* Au2Bi3 [C2/c]: r2SCAN+rVV10 CIELAB lightness L* 89, colour parameter a* 1, color parameter b* 4, CIELAB chroma 4
* Sc3Pd [Cmcm]: DFT (r2SCAN) unscreened plasma frequency 2.12 eV, v_F,rms 2.11 ×10⁵ m/s, product of electrical resistivity ρ and carrier mean free path λ 25.2 ×10⁻¹⁶ Ω m², plasma frequency along the direction where it is lowest 1.10 eV, largest principal plasma frequency 2.62 eV, best-axis ρλ 17.2 ×10⁻¹⁶ Ω m²
* Sn3GaIr4Sr2 [P-4m2]: DFT (r2SCAN) 11 component of the elastic stiffness tensor in Voigt notation 164 GPa, 12 component of the elastic stiffness tensor in Voigt notation 80.3 GPa, 13 component of the elastic stiffness tensor in Voigt notation 101 GPa, 33 component of the elastic stiffness tensor in Voigt notation 169 GPa, 44 component of the elastic stiffness tensor in Voigt notation 37.4 GPa, 66 component of the elastic stiffness tensor in Voigt notation 42.3 GPa
* Cr2Sr2OSe2F2 [I4/mmm]: DFT (r2SCAN) E_form -2.50 eV per atom